Simulation summary

With AM05, we obtain for silver substituting for niobium (AgNb) in layered lithium niobite (on 1 of 8 sublattice sites) (remark: doubtful: the moment doesn't fit the electron count, so bands are partly filled on this k-mesh) a net magnetic moment of the simulation cell (spin only) of 0.863 Bohr magnetons and a maximum local spin moment of 0.158 Bohr magnetons. With SOGGA, we obtain for a neutral Br vacancy (6-fold site) in Rb2GeClBr3 (Immm) (35-atom cell) a net magnetic moment of the simulation cell (spin only) of 0.999 Bohr magnetons and a maximum local spin moment of 0.130 Bohr magnetons. With EV93, we obtain for Li substituting for Mg (site 1 of 2) in MgBiO3 (R3) (1 in 8) (remark: doubtful: the moment doesn't fit the electron count, so bands are partly filled on this k-mesh) a net magnetic moment of the simulation cell (spin only) of 0.562 Bohr magnetons and a maximum local spin moment of 0.040 Bohr magnetons. With PBEsol, we obtain for a neutral phosphorus vacancy defect (VP) in cubic indium phosphide (F$\bar{4}$3m) (simulation box of 32 atoms) (remark: doubtful) a net magnetic moment of the simulation cell (spin only) of 0.309 Bohr magnetons and a maximum local spin moment of 0.012 Bohr magnetons. With N12, we obtain for molybdenum substituting for arsenic (MoAs) in BaMg$_2$As$_2$O$_8$ (R$\bar{3}$) (on 1 of 8 sublattice sites) a net magnetic moment of the simulation cell (spin only) of 1.001 Bohr magnetons and a maximum local spin moment of 0.715 Bohr magnetons. With PBEsol, we obtain for a neutral oxygen vacancy defect (VO) in calcite-type iron borate (R$\bar{3}$c) (simulation box of 40 atoms) a net magnetic moment of the simulation cell (spin only) of 0.008 Bohr magnetons and a maximum local spin moment of 3.586 Bohr magnetons. Calculations on zinc substituting for lithium (ZnLi) in LiMgH$_3$ (R$\bar{3}$) (on 1 of 8 sublattice sites) with WC (remark: doubtful) yield a net magnetic moment of the simulation cell (spin only) of 0.354 Bohr magnetons and a maximum local spin moment of 0.092 Bohr magnetons. With r2SCAN, we obtain for a neutral In vacancy in a sheet of InTe (36-atom cell) a net magnetic moment of the simulation cell (spin only) of 1 Bohr magnetons and a maximum local spin moment of 0.029 Bohr magnetons. Calculations on a neutral calcium vacancy defect (VCa) in calcium selenate (CaSeO$_4$) (I4$_1$/a) (simulation box of 24 atoms) with r2SCAN yield a net magnetic moment of the simulation cell (spin only) of 2 Bohr magnetons and a maximum local spin moment of 0.307 Bohr magnetons. With TASK, we obtain for In$_{12}$Ga$_3$Si$_2$N$_{13}$ (C2) (far configuration) a net magnetic moment of the simulation cell (spin only) of 2 Bohr magnetons and a maximum local spin moment of 0.181 Bohr magnetons. Calculations on a neutral iron vacancy defect (VFe) in La$_2$FeAlO$_6$ (I4/m) (simulation box of 40 atoms) with OFR2 (remark: not the ground state) yield a net magnetic moment of the simulation cell (spin only) of 6 Bohr magnetons and a maximum local spin moment of 1.699 Bohr magnetons. Calculations on a neutral oxygen vacancy defect (VO) in americium oxychloride (AmOCl) (P4/nmm) (simulation box of 24 atoms) with r2SCAN yield a net magnetic moment of the simulation cell (spin only) of 50 Bohr magnetons and a maximum local spin moment of 6.248 Bohr magnetons. With DD-r2SCANH, we obtain for hafnium substituting for lanthanum (HfLa) in Cs$_2$LaLuS$_4$ (P$\bar{3}$m1) (on 1 of 4 sublattice sites) (remark: doubtful) a net magnetic moment of the simulation cell (spin only) of 0.500 Bohr magnetons and a maximum local spin moment of 0.075 Bohr magnetons. Calculations on tantalum substituting for zirconium (TaZr) (site 2 of 2) in Y$_4$Zr$_3$O$_{12}$ (P$\bar{1}$) (on 1 of 6 sublattice sites) with BEEF-vdW yield a net magnetic moment of the simulation cell (spin only) of 0.999 Bohr magnetons and a maximum local spin moment of 0.548 Bohr magnetons. With r2SCAN, we obtain for Bi substituting for Mn in Li2MnSiO4 (Pmn21) (1 in 4) a net magnetic moment of the simulation cell (spin only) of 16 Bohr magnetons and a maximum local spin moment of 4.255 Bohr magnetons. Calculations on a neutral oxygen vacancy defect (VO) (site 4 of 4) in Ag$_3$MnP$_2$O$_8$ (P$\bar{1}$) (simulation box of 42 atoms) with r2SCAN+rVV10 yield a net magnetic moment of the simulation cell (spin only) of 12 Bohr magnetons and a maximum local spin moment of 3.522 Bohr magnetons.